Computed values

Compound  System  Functional  Remark  Result
CH3/Si(111) (1 ML, atop)  surface C atom (bonded to 3 H, and to N of the adsorbate; 2.3 Å above the adsorbate-free surface's top heavy atom) beside reacted N2O (turned into CH3N2O (with CH3 from the slab, on Si)), at a coverage of 0.87/nm²  PBEsol ΔSCF on r2SCAN+rVV10 geometries  other products may be lower  C 1s core-level binding energy (CLBE, from the surface's pre-adsorption vacuum level, aligned to one measured peak) 290.21 eV
clean (010) face of orthorhombic NiSi (Pnma, shortest axis b)  C atom (in C6H7; bonded to H and 2 C, and to Ni of the surface; one of 3 alike) of reacted Pt(MeCp)Me3 (split into C2H6Pt (on Ni and Si), C6H7 (on Ni and Si) and CH3 (on Si)), at a coverage of 0.89/nm²  PBEsol ΔSCF on r2SCAN+rVV10 geometries  its lab check passed, but had no case like this; the thin slab distorts; the surface is metastable, as it has a lower form; other products may be lower  C 1s binding energy (referenced to the Fermi level, calibrated to one measured line) 284.39 eV
β-Si3N4(0001) carrying 6.0 F nm⁻² and 6.0 NH nm⁻²  C atom (in C4H10Al; bonded to 2 H, C and Al; one of 2 alike) of reacted AlEt3 (split into C4H10AlF (with F from the slab, on F) and C2H5 (on Si)), at a coverage of 0.67/nm²  PBEsol ΔSCF on r2SCAN+rVV10 geometries  its lab check passed, but had no case like this; other products may be lower  C 1s core-level binding energy (CLBE, from the surface's pre-adsorption vacuum level, aligned to one measured peak) 288.68 eV
α-cristobalite SiO2(101) with 4.9 NH2 per nm²  C atom (in CHO; bonded to H and O, and to N of the surface) of reacted CO (turned into CH2NO (with NH2 from the slab, on Si)), coverage 0.61 per nm²  HSE06 ΔSCF on r2SCAN+rVV10 geometries  its lab check passed, but had no case like this; one of several forms of this termination; the surface is metastable, as it has a lower form; other products may be lower; less sure, as electrons probably drifted into a level that the hole pulls down  C 1s core-level binding energy (CLBE, from the surface's pre-adsorption vacuum level, aligned to one measured peak) 292.53 eV
clean (001) face of HfO2 in the monoclinic phase  C atom (bonded to 2 H, C and Zn) of intact adsorbed ZnEt2, at a coverage of 0.95/nm²  HSE06 ΔSCF on r2SCAN+rVV10 geometries  its lab check passed, but had no case like this; the surface is metastable, as it has a lower form  C 1s core-level binding energy (CLBE, from the surface's pre-adsorption vacuum level, aligned to one measured peak) 289.16 eV
hydroxylated wurtzite ZnO(0001), with 5.6 bridging OH per nm²  C atom (bonded to H and 2 C, and to Zn of the surface) of intact adsorbed acetylacetone (enol), coverage 0.92 per nm²  PBEsol ΔSCF on r2SCAN+rVV10 geometries  the slab has an unscreened polarization field; the slab's own field lowers the top's lines by roughly 0.2 eV against the substrate's; at best metastable, as a reacted form is lower; a bond of the surface opens  C 1s core-level binding energy (CLBE, from the surface's pre-adsorption vacuum level, aligned to one measured peak) 287.40 eV
hydroxylated anatase TiO2(001), with 4.7 terminal OH per nm²  C atom (bonded to 3 H and C) of intact adsorbed MeCHO, coverage 0.78 per nm²  HSE06 ΔSCF on r2SCAN+rVV10 geometries  the real surface's full reconstruction is left out; at best metastable, as a reacted form is lower  C 1s core-level binding energy (CLBE, from the surface's pre-adsorption vacuum level, aligned to one measured peak) 291.30 eV
bare Ge(100), with buckled dimers (p(2×2))  C atom (bonded to H, N and C; C-N 1.34 Å, C-C 1.41 Å) of intact adsorbed pyrrole, coverage 0.78 per nm²  r2SCAN ΔSCF on r2SCAN+rVV10 geometries  less sure, as electrons probably drifted into a level that the hole pulls down  C 1s core-level binding energy (CLBE, from the surface's pre-adsorption vacuum level, aligned to one measured peak) 290.34 eV
clean cubic TaN(100) in a distorted geometry  C atom (in CH3O; bonded to 3 H and O) of reacted SiMe3(OMe) (split into C3H9Si (on N) and CH3O (on Ta)), at a coverage of 0.65/nm²  RPBE ΔSCF on r2SCAN+rVV10 geometries  its lab check passed, but had no case like this; the thin slab distorts; the surface is metastable, as it has a lower form; the slab is probably too thin, so it may be 0.4 eV off; other products may be lower  C 1s binding energy (referenced to the Fermi level, calibrated to one measured line) 286.66 eV
pristine copper (111) substrate  C atom (bonded to 3 H and C) of intact adsorbed (1,3-cyclohexadiene)(methylcyclopentadienyl)iridium, at a coverage of 0.67/nm²  r2SCAN ΔSCF on r2SCAN+rVV10 geometries  its lab check passed, but had no case like this; partly dissociated, with a bond stretched by over 18%  C 1s binding energy (referenced to the Fermi level, calibrated to one measured line) 284.78 eV
Al2O3(0001) (α phase, hydroxylated, terminal OH: 5.1 nm⁻², bridging OH: 5.1 nm⁻²)  C atom (in C9H24HfN3; bonded to 3 H and N; one of 3 alike) of the adsorbed product of the step O-H* + Hf(NEtMe)4 → O-Hf(NEtMe)3* + HNEtMe, at a coverage of 0.73/nm²  PBEsol ΔSCF on r2SCAN+rVV10 geometries  its lab check passed, but had no case like this; the product may have lower forms  C 1s core-level binding energy (CLBE, from the surface's pre-adsorption vacuum level, aligned to one measured peak) 290.28 eV
hydroxyl-terminated beta-Ga2O3 (010) surface carrying 5.8 OH/nm² at terminal sites and 5.8 OH/nm² at bridging sites  C atom (in C4H10GaO3; bonded to 3 H and C) of the adsorbed product of the step O-GaEt2* + O3 → O-GaEt(CH2CH2-OOOH)* (earlier: GaEt3 binds at O-H and loses Et as C2H6), at a coverage of 0.73/nm²  HSE06 ΔSCF on r2SCAN+rVV10 geometries  its lab check passed, but had no case like this; the product may have lower forms  C 1s core-level binding energy (CLBE, from the surface's pre-adsorption vacuum level, aligned to one measured peak) 289.62 eV
pristine tungsten (110) substrate  C atom (bonded to H and 2 C, and to W of the surface; C-C 1.50 to 1.52 Å, C-surface W 2.24 Å; one of 2 alike) of intact adsorbed RuCp2, at a coverage of 0.88/nm²  RPBE ΔSCF on r2SCAN+rVV10 geometries  its lab check passed, but had no case like this; partly dissociated, with a bond stretched by over 18%  C 1s binding energy (referenced to the Fermi level, calibrated to one measured line) 283.79 eV
hydroxylated bixbyite Y2O3(111), with 3.1 bridging OH per nm²  C atom (in C5H7O2; bonded to O and 2 C; one of 2 alike) of reacted acetylacetone (enol) (split into C5H7O2 (on Y) and H (on O)), coverage 0.52 per nm²  r2SCAN ΔSCF on r2SCAN+rVV10 geometries  its lab check passed, but had no case like this; other products may be lower; less sure, as electrons probably drifted into a level that the hole pulls down  C 1s core-level binding energy (CLBE, from the surface's pre-adsorption vacuum level, aligned to one measured peak) 291.18 eV
hydroxylated bixbyite In2O3(111) substrate with 3.4 × 10¹⁴ bridging OH groups/cm²  C atom (in C2F3O2; bonded to 3 F and C) of the adsorbed product of the step OH* + CF3COOH → O2CCF3* + H2O, at a coverage of 0.56/nm²  PBEsol ΔSCF on r2SCAN+rVV10 geometries  its lab check passed, but had no case like this; the product may have lower forms  C 1s core-level binding energy (CLBE, from the surface's pre-adsorption vacuum level, aligned to one measured peak) 296.70 eV
bare TiN(100)  C atom (bonded to O and S, and to N of the surface) of intact adsorbed COS, coverage 0.86 per nm²  PBEsol ΔSCF on r2SCAN+rVV10 geometries  its lab check passed, but had no case like this  C 1s binding energy (referenced to the Fermi level, calibrated to one measured line) 286.93 eV
amorphous InGaZnO4 with 6.9 OH per nm²  C atom (in C7H11NZr; bonded to 3 H and N; one of 2 alike) of the adsorbed product of the step O-H* + O-Zr(C5H5)(NMe2)2* → (O)2Zr(C5H5)(NMe2)* + HNMe2 (earlier: ZrCp(NMe2)3 binds at O-H and loses NMe2 as HNMe2), coverage 0.86 per nm²  HSE06 ΔSCF on r2SCAN+rVV10 geometries  its lab check passed, but had no case like this; one small patch, and a learned potential made the glass; the surface is metastable, as it has a lower form; the product may have lower forms  C 1s core-level binding energy (CLBE, from the surface's pre-adsorption vacuum level, aligned to one measured peak) 290.92 eV
pristine hexagonal La2O3(0001)  C atom (in C2H5S; bonded to 2 H, C and S) of reacted EtSH (split into C2H5S (on La) and H (on O)), at a coverage of 0.83/nm²  HSE06 ΔSCF on r2SCAN+rVV10 geometries  its lab check passed, but had no case like this; other products may be lower; a little less sure, as it converged slowly  C 1s core-level binding energy (CLBE, from the surface's pre-adsorption vacuum level, aligned to one measured peak) 289.56 eV
Ru(0001) with a quarter monolayer of atomic oxygen adsorbed at hcp hollows in a (2×2) arrangement  C atom (in C4H11NSi; bonded to 3 H and C; 3.3 Å above the adsorbate-free surface's top heavy atom) of reacted SiH3(NEt2) (split into C4H11NSi (on O and Ru) and 2 × H (on Ru)), at a coverage of 0.99/nm²  r2SCAN ΔSCF on r2SCAN+rVV10 geometries  its lab check passed, but had no case like this; other products may be lower; the hole is probably overscreened in this small cell  C 1s binding energy (referenced to the Fermi level, calibrated to one measured line) 284.96 eV
hydroxylated monoclinic ZrO2 (-111) facet with 4.5 μ-OH groups per nm²  C atom (bonded to 2 H, C and S) of intact adsorbed HexSH, at a coverage of 0.75/nm²  HSE06 ΔSCF on r2SCAN+rVV10 geometries  its lab check passed, but had no case like this; at best metastable, as a reacted form is lower  C 1s core-level binding energy (CLBE, from the surface's pre-adsorption vacuum level, aligned to one measured peak) 290.36 eV
pristine cobalt (0001) substrate  C atom (in C5MoO5; bonded to O and Mo, and to 2 Co of the surface) of the adsorbed product of the step Mo(CO)6 → Mo(CO)5* + CO*, at a coverage of 1.19/nm²  RPBE ΔSCF on r2SCAN+rVV10 geometries  its lab check passed, but had no case like this; the product may have lower forms  C 1s binding energy (referenced to the Fermi level, calibrated to one measured line) 285.42 eV
pristine aluminum (111) substrate  C atom (bonded to 2 F and C, and to Al of the surface; one of 2 alike) of intact adsorbed hexafluorobutadiene, at a coverage of 0.91/nm²  RPBE ΔSCF on r2SCAN+rVV10 geometries  its lab check passed, but had no case like this; at best metastable, as a reacted form is lower  C 1s binding energy (referenced to the Fermi level, calibrated to one measured line) 287.58 eV
bare Ir(111)  C atom (in C10H9Co2O4; bonded to 3 H and C; one of 3 alike) of reacted dicobalt hexacarbonyl tert-butylacetylene (split into C10H9Co2O4 (on Ir), 2 × CO (on Ir) and H (on Ir)), coverage 0.63 per nm²  r2SCAN ΔSCF on r2SCAN+rVV10 geometries  its lab check passed, but had no case like this; other products may be lower; a charge-transfer final state, so the main line may lie higher  C 1s binding energy (referenced to the Fermi level, calibrated to one measured line) 283.56 eV
pristine tantalum (110) substrate  C atom (in C2H5Al; bonded to 3 H and Al) of reacted AlMe3 (split into C2H5Al (on Ta), H (on Ta) and CH3 (on Ta)), at a coverage of 0.81/nm²  PBEsol ΔSCF on r2SCAN+rVV10 geometries  its lab check passed, but had no case like this; other products may be lower; a charge-transfer final state, so the main line may lie higher  C 1s binding energy (referenced to the Fermi level, calibrated to one measured line) 283.64 eV
bare GaN(10-10)  C atom (in C8H13Pt; bonded to 3 C, and to N of the surface) of reacted Pt(MeCp)Me3 (split into C8H13Pt (on Ga and N) and CH3 (on Ga)), coverage 1.01 per nm²  HSE06 ΔSCF on r2SCAN+rVV10 geometries  its lab check passed, but had no case like this; other products may be lower  C 1s core-level binding energy (CLBE, from the surface's pre-adsorption vacuum level, aligned to one measured peak) 291.69 eV
bare diamond(100), with symmetric dimers (2×1)  surface C atom (bonded to 3 C, and to C of the adsorbate; 0.1 Å above the adsorbate-free surface's top heavy atom) beside reacted SiMe3Cl (split into C2H6ClSi (on C) and CH3 (on C)), coverage 0.99 per nm²  r2SCAN ΔSCF on r2SCAN+rVV10 geometries  its lab check passed, but had no case like this; other products may be lower  C 1s core-level binding energy (CLBE, from the surface's pre-adsorption vacuum level, aligned to one measured peak) 290.66 eV; C 1s CLS relative to the substrate component -0.29 eV; C 1s core-level shift excluding final-state screening, relative to the same line of the substrate -0.26 eV; core-hole screening contribution to the C 1s BE shift relative to the substrate signal -0.03 eV